At the GW (G₀W₀@r²SCAN) level, beryllium telluride (BeTe) [F-43m, #216] shows a calculated band gap of 3.26 eV. Experimentally, it has a band gap of 2.8 eV.

At the r²SCAN+rVV10 level, GaInS5Zn3 [R3m, #160] shows a calculated band gap of 0.88 eV.

According to HSE06, GeO4Rb2Zn [Cmc21, #36] has a calculated band gap of 4.58 eV.

According to HSE06, Ca2SbO3(OH)3 [Pmn21] has a calculated band gap of 5.43 eV.

According to HSE06, LiMg2RbTe3 [P3m1, #156] has a calculated band gap of 2.51 eV.

At the r²SCAN+rVV10 level, HMoNaO5Zn [P212121, #19] shows a calculated band gap of 3.38 eV.

According to HSE06, orthorhombic zinc tin nitride [Pna21, #33] has a calculated band gap of 1.36 eV.

At the r2SCAN level, H4Na2Pd [I4/mmm, #139] shows a calculated band gap of 0.00 eV.